First-principles data

## gaseous GeCl4(NMe3), name: tetrachloro(trimethylamine)germanium
ωB97X-D3(BJ) results
zero-point energy: 3.567 eV